Simulation summary

Q: What does r²SCAN on r²SCAN+rVV10 geometries give for a C atom (bonded to O and W; one of 6 alike) of intact adsorbed W(CO)6 on pristine (0001) facet of α-phase Al₂O₃ (coverage 0.73 per nm²)?
A: The highest minus lowest initial-state C 1s core-level shift (CLS) among like atoms is 0.23 eV.